Ge2Hf(110) (space group Cmcm), 14.7-Å-thick slab / HSE06 / work function: 3.3 eV